Computed values

Mg9LaRh3 (#2), point defect Vac_Rh× (next to 10 Mg), simulation box of 26 atoms; HSE06 hybrid DFT; N(E) within ~0.4 eV of E_F 0.472 states/eV per atom
ordered KI0.25Cl0.75 (#221); LAK; electron effective mass 0.42 m₀
AuGaS2(010) surface (#9), 12.6 Å thick; HSE06 hybrid DFT; average distance from each atom to its closest neighbor 2.271 Å; slab thickness between the outermost nuclei 12.29 Å; closest atom–atom distance 2.147 Å
Mn3Sn, thin film exposing the (10-10) face, about 9 Å thick, with germanium in place of the outermost tin; HSE06 hybrid DFT; theoretical band gap E_g 0.0 eV
ZrO (#12); OFR2; theoretical band gap E_g 0.0 eV
cotunnite HfO2, point defect Fe_Hf, substituted fraction x = 1/8; DD-RSH-CAM (remark: doubtful); theoretical largest spacing between adjacent energy levels near the Fermi level 2.397 eV; vs experimental value: undoped HfO2 (phase not stated): band gap 6.0 eV
FeCuPd8Pt (#8); LDA+SOC; N(E) within ~0.4 eV of E_F 1.177 states/eV per atom; largest atomic spin magnetic moment 3.184 μ_B; maximum absolute m_orb over all atomic sites 0.060 μ_B
LaPd2Ga(10-10) surface (#194), 3.8 Å thick; r2SCAN meta-GGA; N(E) within ~0.2 eV of E_F 0.719 states/eV per atom
Al3GaNPAs2 (#8); DFT (PBEsol); K_0 95 GPa
Mn4Co3Ni(100) surface (#139), 6.0 Å thick; HSE12; N(E) within ~0.2 eV of E_F 0.226 states/eV per atom; largest atomic spin magnetic moment 4.044 μ_B
Ta2Si (#62); DFT-LDA (remark: doubtful: it includes the strain energy of another functional's geometry); enthalpy of formation -0.5 eV per atom; vs experimental value: Ta2Si (I4/mcm): formation enthalpy -30.7 kcal/mol (298 K)
WNi3Zn2 (P4/mmm), (110) surface, 7.5 Å film; r²SCAN-L (remark: doubtful: it includes the strain energy of another functional's geometry); specific surface energy 2.1 J/m^2